First-principles data

formula, system, theory, remark, result
hydroxylated rutile SnO2(110) with terminal OH groups at 4.7 per nm² and bridging OH groups at 4.7 per nm², "Cl atom (in Cl3Ti; bonded to Ti; accepting 2 H bonds from O) of the adsorbed product of the step O-H* + TiCl4 → O-TiCl3* + HCl, coverage 0.78 per nm²", r2SCAN+rVV10, the product may have lower forms, bond distance R(Cl–Ti) 2.33 Å; minimum H···A hydrogen-bond distance with this atom as acceptor A and O as donor 2.16 Å; vertical position with respect to the top non-H surface atom prior to adsorption 1.8 Å
hydroxylated anatase TiO2(001) at a terminal OH coverage of 4.7 nm⁻², "Cl atom (in ClHOTi; bonded to Ti) of the adsorbed product of the step (O)2TiCl2* + H2O → (O)2TiCl(OH)* + HCl (earlier: TiCl4 binds at O-H and loses Cl as HCl, then the grafted group loses Cl as HCl to another O-H), coverage 0.78 per nm²", r2SCAN+rVV10, the real surface's full reconstruction is left out; the product may have lower forms, bond distance R(Cl–Ti) 2.23 Å; vertical position with respect to the top non-H surface atom prior to adsorption 2.6 Å